First-principles data

LAK on r2SCAN geometries gives an O atom (of a hydroxyl; neighbours Zn at 1.99 Å (which has 4 O), Zn at 2.04 Å (6 O), In at 2.15 Å (6 O); H at 1.007 Å; 1.01 Å from the defect) at interstitial H (charge +1; as a hydroxyl; nearest metals Zn at 2.3 Å, Zn at 2.3 Å, Zn at 2.6 Å, Zn at 2.6 Å and In at 2.8 Å) in amorphous InGaZnO4 (remark: such values missed their lab check; a learned potential made the glass) a ¹⁷O quadrupole coupling constant (C_Q) of -4.55 MHz and an asymmetry parameter η of the electric field gradient tensor of 0.26.
HSE06 on r2SCAN geometries predicts that an O atom (bonded to 3 In; 3.75 Å from the defect) at interstitial H (charge -1; as H on metal; nearest metals In at 1.8 Å, In at 2.3 Å, In at 2.5 Å, In at 2.5 Å and In at 3.2 Å) in non-crystalline In₂O₃ (remark: such values missed their lab check; a learned potential made the glass; usually not the lowest form at this charge) has a ¹⁷O quadrupole coupling constant (C_Q) of 4.55 MHz.
HSE06 on r2SCAN geometries predicts that an O atom (bonded to 2 Ga and 2 Zn at 1.94 to 2.09 Å) in amorphous InGaZnO_x (In/Ga/Zn molar ratio 1/1/2) (defect-free quenched configuration #6) (remark: such values missed their lab check; a learned potential made the glass) has a ¹⁷O quadrupole coupling constant (C_Q) of -1.69 MHz.